Simulation summary

rhombohedral Sr2LaTaO6 in R-3, no. 148 | MACE-MPA-0 (machine-learned potential) (remark: without LO-TO splitting) | highest phonon wavenumber at q = 0 (without LO–TO splitting) 729 cm^-1
monoclinic Sn5S2Se2Te in C2/m, no. 12 | PET-OMat-S (machine-learned potential) (remark: without LO-TO splitting) | highest phonon wavenumber at q = 0 (without LO–TO splitting) 160 cm^-1
orthorhombic WInO4 in Cmmm, no. 65 | GGA-PBEsol | formation energy from the elements -1.87 eV/atom
AgCd2GaO4 in Aem2 | MACE-MPA-0 (machine-learned potential) | cell volume per atom 15.6 A^3/atom
BiSeI in P21/m, -0.5% biaxial strain in the (100) plane | r²SCAN+D3(BJ) | electron band mass 0.25 mₑ
orthorhombic La2MnCuSi4 in Amm2, no. 38 | MACE-MPA-0 (machine-learned potential) (remark: without LO-TO splitting) | highest phonon wavenumber at q = 0 (without LO–TO splitting) 335 cm^-1
tetragonal CaIrFeGe2 in I-4m2, no. 119 | r²SCAN | total magnetic moment per atom 0.54 Bohr magnetons per atom
cubic WRh3 in Pm-3m, no. 221 | HSEsol | lowest zone-centre optic mode frequency (negative when imaginary) 95.85 cm^-1
ScPd6Sb in P4/mmm, +2.4% biaxial strain in the (100) plane | r²SCAN | cell volume per atom 16.4 A^3/atom
monoclinic VZr5C6 in C2/m, no. 12 | GGA-PBEsol | DOS within ~0.4 eV of EF 0.283 states/eV per atom
orthorhombic Ta2RuPt in Cmmm, no. 65, +0.8% uniaxial strain along [001] | MACE-MPA-0 (machine-learned potential) (remark: doubtful) | cell volume per atom 16.3 A^3/atom
hexagonal GdPdSn in P-62m, no. 189 | MACE-MPA-0 (machine-learned potential) | compression modulus 94 GPa
orthorhombic CoPt6Ni5 in Immm, no. 71 | GGA-PBEsol | total magnetic moment per atom 0.64 Bohr magnetons per atom
monoclinic C4H10Se in P2_1, no. 4, at 4 GPa | PET-OMAD-S+D3(BJ) (machine-learned potential) | lowest zone-centre optic mode frequency (negative when imaginary) 67.40 cm^-1
monoclinic C6F4BrNO in P2_1, no. 4 | r²SCAN+D3(BJ) | F-site bond distance averaged over the first neighbor shell 1.325 Å
rhombohedral KRuBi2O6 in R3, no. 146, -3.6% biaxial strain in the (0001) plane, other dimensions held | GGA-PBEsol | mean nearest-neighbour distance 2.052 Å | minimum distance from Bi to its nearest neighbors 2.171 Å | distance from Bi to its farthest first-shell neighbor 2.413 Å